Task: estimate the r2SCAN on HSE06 geometries result for Cl on O's site next to Ta on Zr's site in monoclinic ZrO2 (space group P21/c) (charge -1, spin 1/2, on the O site with 3 Zr at a mean 2.09 Å, about C1 symmetry, nucleus: Cl with 1 Ta at 2.39 Å, 2 Zr at 2.45 to 2.60 Å and 3 O at 2.62 to 2.73 Å, part of the defect, 2.39 Å from the atom with the most spin) (remark: this charge is never the stable one; the isotropic part lacks core polarization; in a test radical the isotropic part was over 25% off the all-electron value).
Answer: isotropic ³⁵Cl hyperfine coupling a 2.31 MHz and axial ³⁵Cl hyperfine coupling b (A∥ = a + 2b) -0.66 MHz